Calculations on tetragonal F2 Pb1(001) surface [P4_12_12] (8.0 Å slab) with r²SCAN yield a mean distance to the nearest neighbour of 2.256 Å, a distance between the film's outermost nuclei of 6.495 Å and a shortest distance between two atoms of 2.242 Å.